Simulation summary

According to vdW-DF2, H<sub>2</sub>O(ads) on clean Ru(0001) (non-dissociative adsorption, θ = 0.99 nm⁻²) has a shortest O(adsorbate)-Ru(surface) bond length of 2.40 angstrom.